First-principles data

With r2SCAN meta-GGA, we obtain for KLiO in Pnma a hole effective mass along [010] of 6.4 m₀, a mh* (∥ a) of 13 m₀ and a mh* (∥ c) of 36 m₀.
Calculations on CaNb2O6 in Pbam with r2SCAN meta-GGA yield an electron effective mass along [001] of 0.41 m₀, an electron mass parallel to the a-axis of 1.7 m₀ and an effective mass of electrons along the crystallographic b axis of 1.8 m₀.
With r2SCAN+rVV10, we obtain for C4H14Br4N2Pd in P21/c a number of electrons in occupied 2p states per C atom of 2.9, a normalized first moment of the occupied C 2p projected density of states about the VBM of -5.70 eV, a number of electrons in occupied 4p states per Br atom of 5.5 and a normalized first moment of the occupied Br 4p projected density of states about the VBM of -2.27 eV.
With r2SCAN meta-GGA, we obtain for Zn2InSbO6 in C2/c an energy separation between the two highest valence bands of 0.00 eV.
Calculations on BaSn2Bi3 in Pmmn with r2SCAN+rVV10 yield an imaginary dielectric function ε2 (interband only) at 3 eV of 16 and an imaginary dielectric function ε2 (interband only) at 5 eV of 5.1.
Calculations on Cd(BF4)Br in C2/m with r2SCAN+rVV10 yield an effective hole mass along a direction tilted 3° from the c axis of 2.1 m₀, a hole effective mass along [010] of 19 m₀ and a m* of holes at 3° from the normal to (100) of 29 m₀.
With r2SCAN meta-GGA, we obtain for La6RhAg2C in P21/c a principal EFG component Vzz at the Rh site of -0.99 ×10²¹ V/m², an asymmetry parameter of the electric field gradient at Rh of 0.97, a principal EFG component Vzz at the Ag site of -4.98 ×10²¹ V/m², an asymmetry parameter of the electric field gradient at Ag of 0.85, a principal EFG component Vzz at the C site of -0.19 ×10²¹ V/m² and an asymmetry parameter of the electric field gradient at C of 0.90.
Calculations on Y2Ni3Si2 in C2/m with r2SCAN meta-GGA yield an optical absorption per unit volume of a small spherical particle in water between 400 and 700 nm of 19 μm²/μm³ and an optical absorption per unit volume of a small spherical particle in water between 700 and 1350 nm of 6.3 μm²/μm³.
With r2SCAN meta-GGA, we obtain for YCu4Ge2 in P42/mnm a mean Y Bader volume of 15.0 Å3, a mean Cu Bader volume of 13.2 Å3 and a mean Ge Bader volume of 18.9 Å3.
With r2SCAN meta-GGA, we obtain for SrMg2CrN4 in Pmn21 an electron effective mass along [001] of 2.1 m₀, an electron mass parallel to the a-axis of 2.3 m₀ and an effective mass of electrons along the crystallographic b axis of 12 m₀.
With r2SCAN+rVV10 shifted to the HSE06 gap, we obtain for Tl2Bi2NpS6 in C2/m a refractive index extrapolated to infinite wavelength of 2.81, a high-frequency dielectric constant ε∞ of 7.91, a real refractive index (589 nm) of 3.10, a long-wavelength refractive-index anisotropy of 0.135, a 589 nm birefringence of 0.178 and a lowest photon energy with direct absorption coefficient α_dir ≥ 1 μm⁻¹ of 2.37 eV.
Calculations on La2Ni3AuSn4 in P-4m2 with r2SCAN meta-GGA yield an unscreened plasma frequency of 4.44 eV, an RMS Fermi velocity of 5.78 ×10⁵ m/s, a resistivity–mean free path product (ρλ) of 15.0 ×10⁻¹⁶ Ω m², an ωp,min of 3.93 eV, a highest plasma frequency ωp in any direction of 4.67 eV and a ρλ product along the best axis of 13.3 ×10⁻¹⁶ Ω m².
Calculations on Zr2Ti2SbAs in I4mm with r2SCAN meta-GGA yield a second-order elastic constant C11 of 188 GPa, a second-order elastic constant C12 of 112 GPa, a second-order elastic constant C13 of 89.9 GPa, a second-order elastic constant C33 of 234 GPa, a second-order elastic constant C44 of 55.9 GPa and a second-order elastic constant C66 of 120 GPa.
Calculations on Ba2PtIn2 in C2/m with r2SCAN meta-GGA yield an imaginary dielectric function ε2 (interband only) at 0.5 eV of 53, an imaginary dielectric function ε2 (interband only) at 0.75 eV of 36, an imaginary dielectric function ε2 (interband only) at 1 eV of 21, an imaginary dielectric function ε2 (interband only) at 1.25 eV of 17, an imaginary dielectric function ε2 (interband only) at 1.5 eV of 15 and an imaginary dielectric function ε2 (interband only) at 2 eV of 12.
Calculations on C7H9CuNO7P2 in P-1 with r2SCAN+rVV10 yield a number of electrons in occupied 2p states per N atom of 3.4, a normalized first moment of the occupied N 2p projected density of states about the VBM of -7.01 eV, a number of electrons in occupied 1s states per H atom of 0.6, a normalized first moment of the occupied H 1s projected density of states about the VBM of -6.26 eV, a number of electrons in occupied 3d states per Cu atom of 9.2 and a normalized first moment of the occupied Cu 3d projected density of states about the VBM of -1.96 eV.
With r2SCAN meta-GGA, we obtain for Ta7Mo5 in Cmmm a CIELAB lightness L* of 79, a CIE 1976 a* coordinate of 1, a b* of 0.00 and a CIELAB chroma C* of 1.